Computed values

B9C2N9 [Cm] by the study of doping limits (r2SCAN+rVV10, against HSE06's band edges) -> p-type pinning energy relative to the VBM -1.08 eV, n-type doping limit (E_CBM − EF) -0.45 eV, larger of the n-type and p-type doping limits -0.45 eV
Nb4O9(O2) [P1] by r²SCAN -> calculated density 4.96 g/cm^3, atomisation energy per atom 6.38 eV per atom
GeSi3O8 [P3221] by HSE -> computed direct gap Eg^dir 7.03 eV, computed band gap including spin-orbit coupling 6.97 eV
Na3V(SO4)3 [R3c] by r²SCAN -> site magnetic moment (max.) 1.56 μ_B, volume magnetization μ0M 0.00 T, energetic preference for ferromagnetism over the lowest-lying alternative ordering -1 meV per magnetic atom
AcSCl [F-43m] by HSE -> computed energy band gap 4.73 eV
Ti2BC [Cmcm] by r²SCAN -> enthalpy of formation -0.95 eV per atom
Ti2Ge2N [P63/mmc], neutral v_Ge defect by r²SCAN -> total magnetic moment difference (cell with one vacancy minus perfect cell) 0.00 μ_B
TaNb3Ir5Ga [P2/m] by DFT-LDA -> atomic volume 15.0 Å³/atom